We ran PBE0-D3(BJ) on the gas-phase reaction HiPr-amd → CH3CH(CH3)NHC(CH3)NCHCH3 + CH3 (HiPr-amd: N,N'-diisopropylacetamidine) (remark: not checked against measurements) and found that its enthalpy of reaction at 298 K is 298.0 kJ mol⁻¹ and its entropy change on reaction at a temperature of 298 K and a pressure of 1 bar is 176 J/(mol K).
We ran r2SCAN-D4//PBE0-D3(BJ) on the gas-phase reaction MoCl4(thf)2 + NH3 → MoCl3(NH2)(thf)2 + HCl (thf: tetrahydrofuran) (remark: not checked against measurements) and found that its enthalpy of reaction at 298 K is 35.0 kJ mol⁻¹.